Computed values

r2SCAN run on TaWMoN3 (R3, No. 146), biaxial ε_∥ = +1.5%, (0001) plane finished: average volume per atom = 10.6 A^3/atom